Computed values

1. gallium(III) arsenide (GaAs), As–Ga complex (As_Ga–Ga_As), charge +1, spin 1/2, about Cs symmetry, nucleus: As with 4 Ga at 2.44 to 2.48 Å, 3.98 Å from the atom with the most spin, mean of 2 alike: r²SCAN on HSE06 geometries (remark: probably depends on the cell's size; sensitive to the k-mesh) C_Q(⁷⁵As) 14.6 MHz, atomic spin population (Voronoi partitioning) 0.068 electrons